[r2SCAN] In2O3 in the amorphous state, 72 In atoms, undefected host, quenched structure no. 3 (remark: not checked against measurements; a learned potential made the glass): mean initial-state In 1s binding-energy shift (of the 3 bonded to 4 O, relative to the mean of all) = 0.34 eV, mean initial-state In 1s binding-energy shift (of the 33 bonded to 5 O, relative to the mean of all) = 0.07 eV, mean initial-state In 1s binding-energy shift (of the 36 bonded to 6 O, relative to the mean of all) = -0.09 eV
[r2SCAN] amorphous oxide with a metal composition of In:Ga:Zn = 1:3:2, 12 In atoms, undefected host, quenched structure no. 3 (remark: not checked against measurements; a learned potential made the glass): mean initial-state In 1s binding-energy shift (of the 6 bonded to 5 O, relative to the mean of all) = 0.17 eV, mean initial-state In 1s binding-energy shift (of the 6 bonded to 6 O, relative to the mean of all) = -0.17 eV